r2SCAN gives BaAg3 (Pmmn) an energy of formation of -0.18 eV/atom. r2SCAN+U predicts that titanite-type NaFe(AsO4)F has an energy of formation of -1.96 eV/atom. r2SCAN+rVV10 gives Sm2TbIn3Te6 (C2/m) an energy of formation of -1.15 eV/atom. r2SCAN predicts that Ta3Ru4Sn (Pmmm) has an energy of formation of -0.32 eV/atom. r2SCAN gives Na2PH (Cmcm) an energy of formation of -0.44 eV/atom. r2SCAN+rVV10 predicts that NaLaCl4 (C2/c) has an energy of formation of -2.60 eV/atom. r2SCAN+rVV10 gives Ag2Sc2NpSe6 (C2/m) an energy of formation of -1.34 eV/atom. r2SCAN+rVV10 gives Ba2AgAu4Sb3 (P-4m2) an energy of formation of -0.63 eV/atom. r2SCAN gives Bi2O2(BO3) (Cmc21) an energy of formation of -1.58 eV/atom. r2SCAN gives La2YRh2 (P4/mbm) an energy of formation of -0.65 eV/atom. r2SCAN gives ordered Rb1.5K0.5ZnPb (Pm) an energy of formation of -0.20 eV/atom. r2SCAN predicts that Cu3TeS4 (Pmn21) has an energy of formation of -0.14 eV/atom.